First-principles data

At the r2SCAN level, La interstitial in a-Al2SiO5 (charge state +1, averaged over the lowest-energy site in each cell) (remark: a learned potential made the glass) shows an electrons lost by La according to Bader charge analysis of 2.25 e and a total spin moment M_tot of 0 μB.
According to HSE06 on r2SCAN geometries, an O atom (neighbours Zn at 1.92 Å (which has 4 O), In at 2.03 Å (4 O), In at 2.09 Å (6 O); 3.18 Å from the defect) at an O vacancy (charge +1; the missing O was bonded to 1 In and 2 Zn; nearest metals Zn at 1.6 Å, In at 2.0 Å, Zn at 2.5 Å, Zn at 3.3 Å and Zn at 3.4 Å) in In-Ga-Zn oxide (amorphous, 2:1:3 metal atomic ratio) (remark: not checked against measurements; a learned potential made the glass; the structure isn't a minimum in HSE06; it may ionize in a larger cell; this form is never the stable one in HSE06) has an A_iso(¹⁷O) of -53.7 MHz, a ¹⁷O hyperfine principal value (smallest in magnitude) of -39.6 MHz, a ¹⁷O hyperfine principal value (intermediate in magnitude) of -40.1 MHz and a largest-magnitude principal component of the oxygen-17 hyperfine interaction of -81.6 MHz.
At the PBEsol level, Au2Ca2Pb (No. 127) (r2SCAN-relaxed structure) shows a Sharvin conductance per unit area through the (001) plane of 0.488 ×10¹⁵ S/m², a Sharvin conductance per unit area through the (100) plane of 0.384 ×10¹⁵ S/m², a Sharvin conductance per unit area through the (110) plane of 0.382 ×10¹⁵ S/m², a Sharvin conductance per unit area through the (101) plane of 0.521 ×10¹⁵ S/m² and a Sharvin conductance per unit area through the (111) plane of 0.526 ×10¹⁵ S/m².
According to CCSD(T)//ωB97X-D3(BJ), the gas-phase dissociative ionization e⁻ + SeBr → Se⁺ + Br + 2 e⁻ (remark: not checked against measurements) has an Eth (thermochemical, 0 K) of 11.80 eV.
At the PBEsol ΔSCF on r2SCAN+rVV10 geometries level, a Si atom (bonded to 2 H and 2 Cl, and to O of the surface) of intact adsorbed SiH2Cl2 on amorphous Al2O3 with a surface OH density of 7.2 nm⁻² (coverage = 0.90/nm2) (remark: not checked against measurements; one small patch, and a learned potential made the glass; the surface is metastable, as it has a lower form; a bond of the surface opens) shows a Si 2p3/2 binding energy minus that of Si coordinated by 2 H and 2 Cl in gas-phase SiH2Cl2 of -1.56 eV.
According to PBEsol, the band of the bend of OH bonded to two Hf (the 3rd highest in wavenumber of 4 such; one mode per cell) at the reacting site after the step O-H* + Hf(OMe)4 → O-Hf(OMe)3* + MeOH on hydroxylated (-111) surface of monoclinic HfO2 with 2.3 terminal OH/nm² and 2.3 bridging OH/nm² (slab model with a cell area of 1.3 nm²) (remark: not checked against measurements; the product may have lower forms) has an absolute IR intensity A per cell (E-field perpendicular to the surface) of 12 km/mol.
According to r2SCAN, Pd(i) in Pd2Si (No. 189) (remark: not checked against measurements; the vibrations may not be converged with the k-points; the crystal distorts easily, so it may depend on the cell; may be far off, as the crystal is nearly unstable; an unusually small prefactor, for which the harmonic approximation is untested) has a Vineyard attempt frequency along c of 0.00078 THz.
At the HISS level, V_O in a-In-Ga-Zn-O (In:Ga:Zn = 1:4:1) (remark: a learned potential made the glass; leaves out levels buried in the valence band; some of its traps are shallow in r2SCAN, and may ionise in a larger cell) shows a site-to-site standard deviation of the filled Kohn-Sham defect level, q = 0 of 0.50 eV.
At the r2SCAN level, interstitial B at the coincidence interface of Si-terminated CoSi2(111) with β-Si3N4(0001) (most favourable interstitial site, a single solute atom per 0.49 nm², 4:1 in-plane cell ratio, misoriented by 0°, Si3N4 strained -1.2%/-1.2%) (remark: not checked against measurements; an idealized interface, with no sites tried inside the Si3N4) shows an interstitial segregation energy with respect to bulk CoSi2 (negative if segregation is exothermic) of -1.32 eV.
At the PBEsol on HSE06 geometries level, the V(P)–V(Ga) center in zinc-blende GaP (No. 216) (charge -1, spin 1/2, about Cs symmetry, nucleus: P with 4 Ga at 2.33 to 2.38 Å, 2.33 Å from the atom with the most spin, mean of 2 alike) (remark: this charge is never the stable one; the isotropic part lacks core polarization; in a test radical the isotropic part was over 25% off the all-electron value) shows an isotropic ³¹P hyperfine coupling constant of 18.0 MHz and a ³¹P anisotropic hyperfine coupling constant b (A∥ = a + 2b) of 9.03 MHz.
According to PBEsol ΔSCF on r2SCAN+rVV10 geometries, a Cl atom (in C2H6ClSi; bonded to Si; accepting 2 H bonds from O) of the adsorbed product of the step O-H* + SiMe3Cl → O-SiMe2Cl* + CH4 on α-cristobalite SiO2(101) surface with 4.9 single silanol groups per nm² (coverage = 0.61/nm2) (remark: not checked against measurements; the product may have lower forms) has a Cl 2p3/2 BE shift (ref. Si-bonded Cl in TMCS gas) of 0.55 eV.
At the r2SCAN-D4//PBE0-D3(BJ) level, the gas-phase reaction CH3CH(CH3)CH2CH(CH3)CH3 → CH3CH(CH3)CH2CHCH3 + CH3 (remark: not checked against measurements) shows a reaction enthalpy ΔrH at T = 298 K of 324.3 kJ/mol.
According to ωB97M-V//ωB97X-D3(BJ), the gas-phase dissociative electron attachment e⁻ + WF5(NEtMe) → WF4(NEtMe) + F⁻ (remark: not checked against measurements) has an Eth (thermochemical, 0 K) of 1.02 eV.
At the r2SCAN+rVV10 level, wurtzite Zn0.67Mg0.33O with Se on 8.33% of the anion sites (stress-free, one quasi-random Zn32Mg16O44Se4 cell) (remark: not checked against measurements) shows a static relative permittivity εr normal to c at constant strain of 7.91 and a static relative permittivity εr along c at constant strain of 9.15.
At the ωB97M-V//ωB97X-D3(BJ) level, H⁺ loss from the rearranged gas-phase TiH2Cl⁺ ion to give TiHCl (remark: not checked against measurements) shows a D(0 K) of 8.54 eV.
According to ωB97M-V//ωB97X-D3(BJ), the OH⁻ + SiF2 fragmentation channel in DEA to gaseous SiF2(OH) (remark: not checked against measurements) has an Eth (thermochemical, 0 K) of 1.49 eV.